Calculated properties

* tetragonal Al₇Ba₂Ge (P-4m2): DFT-PBEsol density of states within about 0.2 eV of the Fermi level 0.234 states/eV per atom